DFT results

r²SCAN predicts that cleavage through a sheet of Sn on Ge sites in the (111) plane of Ge (space group Fd-3m) (1.79 Sn per nm² or 1 per 4 primitive cells of the plane, neutral cell, cut between atomic planes 2.46 Å apart, with Sn in the crystal before cleaving) (remark: estimated from the stress that remains) has an expansion normal to the sheet of 0.12 Å.
r²SCAN gives cleavage along a (100) plane doped with Y at Cu sites in Cu (space group Fm$\bar{3}$m) (yttrium sheet concentration 3.92/nm², equivalent to 1 in every 4 primitive planar cells, neutral supercell, to be split at an interlayer distance of 1.79 Å, Y in the still intact crystal) (remark: estimated from the stress that remains) an expansion normal to the sheet of 0.50 Å.